Computed values

compound	system	theory	remark	result
one added water molecule (whole or as two hydroxyls) in amorphous Ga-Zn oxide (Ga:Zn = 1:2)	charge 0, as two hydroxyls, with O bonded to Ga at 1.87 Å, Zn at 1.98 Å, and O bonded to Zn at 1.95 Å, Zn at 2.03 Å, Zn at 2.05 Å	r2SCAN meta-GGA	a learned potential made the glass	highest harmonic wavenumber of the defect's atoms, with the host held 2928 cm-1; mean Bader charge of that O -1.31 e
F on O's site in amorphous In-Ga-Zn oxide (In:Ga:Zn = 2:1:3)	charge +1, as a fluoride ion, with F bonded to Zn at 2.00 Å, Zn at 2.07 Å, Zn at 2.19 Å	r2SCAN meta-GGA	a learned potential made the glass	highest harmonic wavenumber of the defect's atoms, with the host held 344 cm-1; Bader charge of that F -0.79 e
amorphous InGaZnO$_{4}$ with one O atom replaced by N	charge state -1, nitride ion, bond lengths N–Zn 1.97 Å and N–In 2.09, 2.17 and 2.23 Å	r2SCAN meta-GGA	a learned potential made the glass	highest harmonic wavenumber of the defect's atoms, with the host held 646 cm-1; Bader charge of that N -1.52 e
one added water molecule (whole or as two hydroxyls) in amorphous In-Ga-Zn oxide (In:Ga:Zn = 4:1:1)	charge 0, as two hydroxyls, with O bonded to In at 2.17 Å, In at 2.22 Å, In at 2.26 Å, and O bonded to In at 2.24 Å, In at 2.24 Å	r2SCAN meta-GGA	a learned potential made the glass	highest harmonic wavenumber of the defect's atoms, with the host held 3312 cm-1; mean Bader charge of that O -1.29 e
F dopant at the O site of amorphous In-Ga-O with cation ratio In:Ga = 1:2	charge -1, as a fluoride ion, with two electrons trapped near it, with F bonded to Ga at 1.85 Å, In at 2.31 Å, In at 2.37 Å	r2SCAN meta-GGA	a learned potential made the glass; in a larger cell the conduction band may take its electrons	highest harmonic wavenumber of the defect's atoms, with the host held 486 cm-1; Bader charge of that F -0.79 e
a-InGaZnO (In:Ga:Zn = 5:1:6) with one O atom replaced by F	charge -1, as a fluoride ion, with two electrons trapped near it, with F bonded to In at 2.08 Å, Zn at 2.18 Å, In at 2.51 Å	r2SCAN meta-GGA	a learned potential made the glass; in a larger cell the conduction band may take its electrons	highest harmonic wavenumber of the defect's atoms, with the host held 404 cm-1; Bader charge of that F -0.81 e
N dopant at the O site of amorphous In-Ga-O with cation ratio In:Ga = 1:5	charge -1, as a nitride ion, with N bonded to Ga at 1.83 Å, Ga at 1.86 Å, Ga at 1.88 Å	r2SCAN meta-GGA	a learned potential made the glass	highest harmonic wavenumber of the defect's atoms, with the host held 740 cm-1; Bader charge of that N -1.57 e
interstitial F in amorphous Ga-Zn oxide (Ga:Zn = 1:5)	charge -1, as a fluoride ion, with F bonded to Ga at 1.99 Å, Zn at 2.13 Å, Zn at 2.19 Å	r2SCAN meta-GGA	a learned potential made the glass	highest harmonic wavenumber of the defect's atoms, with the host held 382 cm-1; Bader charge of that F -0.81 e
a-InGaZnO (In:Ga:Zn = 3:1:1) with one O atom replaced by F	charge -1, as a fluoride ion, with two electrons trapped near it, with F bonded to In at 2.12 Å, In at 2.15 Å, In at 2.30 Å	r2SCAN meta-GGA	a learned potential made the glass	highest harmonic wavenumber of the defect's atoms, with the host held 446 cm-1; Bader charge of that F -0.81 e
Cl_i defect in amorphous Ga-Zn oxide, cation ratio Ga:Zn = 5:1	charge -1, as a chloride ion, with Cl bonded to Ga at 2.28 Å, Ga at 2.60 Å	r2SCAN meta-GGA	a learned potential made the glass	highest harmonic wavenumber of the defect's atoms, with the host held 270 cm-1; Bader charge of that Cl -0.65 e
F on O's site in amorphous In-Ga-Zn oxide (In:Ga:Zn = 1:3:2)	charge +1, as a fluoride ion, with F bonded to Ga at 1.92 Å, Ga at 2.14 Å, In at 2.62 Å	r2SCAN meta-GGA	a learned potential made the glass	highest harmonic wavenumber of the defect's atoms, with the host held 423 cm-1; Bader charge of that F -0.82 e
F dopant at the O site of amorphous In-Zn-O with cation ratio In:Zn = 1:1	charge -1, as a fluoride ion, with two electrons trapped near it, with F bonded to Zn at 2.05 Å, Zn at 2.08 Å, In at 2.11 Å	r2SCAN meta-GGA	a learned potential made the glass; in a larger cell the conduction band may take its electrons	highest harmonic wavenumber of the defect's atoms, with the host held 391 cm-1; Bader charge of that F -0.79 e